Calculated properties

formula & case & theory & remark & result \\
\hline
monoclinic HfO2 & Ti_Hf center, spin state with total moment 1 μB for defect charge -1 and 2 μB for defect charge -2 & DD-r²SCAN & such values missed their lab check & relaxation energy in charge state -1, from the equilibrium geometry of charge state -2 0.98 eV; Huang–Rhys factor in charge state -1, starting from the geometry of charge state -2 16; effective phonon energy ħΩ in charge state -1, along the -1/-2 configuration coordinate 54 meV; relaxation energy in charge state -2, from the equilibrium geometry of charge state -1 0.91 eV; Huang–Rhys factor in charge state -2, starting from the geometry of charge state -1 16; effective phonon energy ħΩ in charge state -2, along the -1/-2 configuration coordinate 50 meV \\
beta-N4Si3 & Rh_Si center, M_tot = 1 μ_B at q = -2, M_tot = 0 μ_B at q = -3, metastable state at q = -2 & DFT-HSE06 & one charge is never the lowest (negative U); the spin is unsure; a lower electronic state was found; such values missed their lab check & relaxation energy in charge state -2, from the equilibrium geometry of charge state -3 1.81 eV; relaxation energy in charge state -3, from the equilibrium geometry of charge state -2 1.25 eV \\